DFT results

## hexagonal intermetallic NbNi2Al in P6_3/mmc
r2SCAN meta-GGA results
ΔH_f: -0.5 eV/atom

## Ca2Ru2O7 in I41/amd, In substituting for Ru, 1 in 8
DFT (PBEsol) results
density of states N(E) averaged over approximately E_F ± 0.4 eV: 0.678 states/eV per atom

## tetragonal intermetallic IrAl5 in I4/mcm
DFT (PBEsol) results
density of states N(E) averaged over approximately E_F ± 0.4 eV: 0.325 states/eV per atom

## VPdAu in I4mm
r²SCAN+D3(BJ) results
density of states N(E) averaged over approximately E_F ± 0.2 eV: 0.988 states/eV per atom
⟨v_F⟩: 3.329 10⁵ m/s

## rhombohedral Sc2TeSe in R-3m
DFT (PBEsol) results
stiffness matrix element C13: 59.49 GPa
stiffness matrix element C33: 124.3 GPa
stiffness matrix element C44: 60.52 GPa
isotropic Poisson ratio (VRH): 0.296
speed of sound (longitudinal, polycrystalline): 4.796 km s⁻¹
polycrystalline transverse sound velocity: 2.579 km s⁻¹

## CaCu6Sb4 in P3, neutral Sb interstitial, 33-atom cell
r2SCAN meta-GGA results
displacement d_max of the most displaced host atom: 2.474 angstrom

## tetragonal Sr5Si2As in I4/mcm, neutral v_Sr defect (8-fold site), 32-atom cell, from the pure elements
HSE06 hybrid DFT results
remark: doubtful: it includes the strain energy of another functional's geometry
energy of formation: 1.2 eV

## triclinic Hf2TaS4Se2 in P-1, Sb_Se defect, 1 in 8
rev-vdW-DF2 results
density of states N(E) averaged over approximately E_F ± 0.4 eV: 0.296 states/eV per atom

## hexagonal intermetallic CoPdNi2 in P-6m2
r2SCAN meta-GGA results
remark: doubtful: it includes the strain energy of another functional's geometry
ΔH_f: 0.1 eV/atom

## BeCu2SiTe4 in I-42m, Se substituting for Te, 1 in 16
DFT (PBEsol) results
substitution energy E_sub: -0.4 eV

## CaPd2GeSi in P4/nmm, neutral Si vacancy, 40-atom cell
SG4 results
density of states N(E) averaged over approximately E_F ± 0.4 eV: 0.469 states/eV per atom

## Cd7Se5Te2 in R3m, Hg substituting for Cd (site 7 of 7), 1 in 21
HSE06 hybrid DFT results
calculated maximum gap around the Fermi energy: 0.851 eV
calculated E_LUMO − E_HOMO: 0.851 eV

## Bi2Sb2SeSTe4, 2D sheet
r2SCAN meta-GGA results
enthalpy of mixing from the two-dimensional end members BiSbSeTe2 and BiSbSTe2 of the same structure type: 1.942 meV per atom

## monoclinic intermetallic CuInGa3(010) surface in P2_1/m, 3.9 Å film
BEEF-vdW results
remark: doubtful: it includes the strain energy of another functional's geometry
surface energy per unit area: 0.5 J m-2

## monoclinic tantalum cobalt silicide (Ta2CoSi2) in C2/m
r2SCAN meta-GGA results
ΔH_f: -0.6 eV/atom

## hexagonal magnesium vanadium gallium carbide (MgV4GaC2) in P-6m2, (11-20)-oriented surface, 5.8 Å film
r²SCAN+D3(BJ)-ATM results
density of states N(E) averaged over approximately E_F ± 0.2 eV: 0.678 states/eV per atom